The band of the rock of CH3 bonded to Si (the 3rd highest in wavenumber of 3 such; 4 modes per cell) on amorphous SiO2 with 2.1 OSiMe3/nm² and 2.1 OH/nm² (slab model with a cell area of 1.5 nm²) was studied in r2SCAN+rVV10 (remark: such values missed their lab check in r2SCAN+rVV10; one small patch, and a learned potential made the glass), where its harmonic vibrational frequency of the band's lowest mode equals 664 cm^-1 and its upper end of the band's harmonic frequency range equals 698 cm^-1.

Within r2SCAN+rVV10, the band of the bend of OH bonded to two Al (the highest in wavenumber of 3 such; 2 modes per cell) at the reacting site before the step O-H* + HfCl4 → O-HfCl3* + HCl on amorphous Al2O3 with a surface OH density of 7.2 nm⁻² (slab model with a cell area of 1.1 nm²) (remark: such values missed their lab check in r2SCAN+rVV10; one small patch, and a learned potential made the glass; other bonds also changed, which the equation doesn't show) is found to have a harmonic vibrational frequency of the band's lowest mode of 1069 cm^-1, an upper end of the band's harmonic frequency range of 1098 cm^-1, a harmonic frequency ω seen with the IR field perpendicular to the surface plane of 1097 cm^-1 and a harmonic frequency for in-plane polarization of 1088 cm^-1.